First-principles data

We ran r2SCAN on a Ga atom (bonded to 6 O; 3.42 Å from the defect) at an O vacancy (charge +2; the missing O was bonded to 4 In; nearest metals In at 2.1 Å, In at 2.2 Å, In at 2.2 Å, In at 2.2 Å and Ga at 3.4 Å) in a-InGaO (In:Ga = 1:1) (remark: not checked against measurements; a learned potential made the glass; without the cell's charged background, about 0.2 eV higher per unit of positive charge; with the core hole its sign may differ) and found that its initial-state Ga 1s binding-energy shift (relative to its element's mean in the defect-free film) is 0.17 eV and its initial-state Ga 1s binding-energy shift (relative to the same atom without the defect) is 0.22 eV.

When interstitial H next to interstitial O in monoclinic HfO2 (space group P21/c) (net spin 1 μB at charge +2 and 0 μB at charge +1, in a metastable form at charge +2) is calculated with HSE06 (remark: the pair isn't bound at some charges; one charge is only metastable), the mass-weighted displacement ΔQ between the charge states (+2/+1) is 3.15 amu^½ Å and the largest displacement of an atom between the charge states (+2/+1) is 0.14 Å.